First-principles data

According to r2SCAN+rVV10, S₁/h-BN monolayer (single adatom) (remark: this method missed its lab check on barriers; assumes that the spin changes freely along the path) has a hopping diffusion barrier in the easiest direction of 0.540 eV.
At the r2SCAN+rVV10 level, a single V adatom on Ru(0001) (remark: this method missed its lab check on barriers; the program warned about an electronic state) shows a hopping diffusion barrier in the easiest direction of 0.472 eV.